Calculated properties

Formula & System & Theory & Remark & Gibbs energy of activation at 25 °C taken as the largest increase from the reactants or any preceding minimum [kJ mol⁻¹] & log10(k$_{Eyring}$/s⁻¹) per bond at 25 °C with 1 mol/L etchant \\
\hline
Si-Si bond oxidation by H$_2$O$_2$ in water (silicon cluster model Si(OH)$_3$-SiH$_3$) & 4 further explicit waters, etchant at 1 mol/L, multistep oxidation & LC-ωPBE-D3(BJ)/SMD//B3LYP-D4 & this method missed its lab check & 113.7 & -7.1 \\
scission of the Si-N bond of Si(NH$_2$)$_3$-NH$_2$ (a Si3N4 model cluster) by H$_2$PO$_4$⁻ in aqueous solution & 3 further explicit waters, etchant at 1 mol/L, associative path & PBE0-D3(BJ)/SMD//B3LYP-D4 & this method missed its lab check; ωB97M-V's Si-N barriers are far below those from measured etch rates & 30.0 & 7.5 \\